Q: What does r2SCAN give for interstitial N at the coincidence interface of RuAl(110) with N-terminated TiN(111) (one solute atom per 1.64 nm², with TiN strained 1.7% and -1.2% to fit a 13:21 surface-cell match at 11.3° rotation) (remark: not checked against measurements; an idealized interface, with no sites tried inside the TiN)?
A: The segregation energy from an interstitial site in bulk RuAl (negative if bound) (most stable site) is -0.19 eV.

Task: estimate the r2SCAN result for interstitial N in the Σ9 (221)[1-10] symmetric tilt GB of CsCl-structure RuAl (ground-state interstitial site, Γ = 1/0.80 atoms/nm²) (remark: not checked against measurements).
Answer: segregation energy from an interstitial site in bulk RuAl (negative if bound) -0.64 eV

Q: What does PBEsol give for interstitial O at the coincidence interface of RuAl(110) with Si-terminated 3C-SiC(111) (one solute atom per 1.64 nm², matched at 13:20 surface cells, rotated by 16.1°, SiC strained by 0.8% and -1.3%) (remark: not checked against measurements; an idealized interface, with no sites tried inside the SiC)?
A: The segregation energy from an interstitial site in bulk RuAl (negative if bound) (most stable site) is -2.41 eV.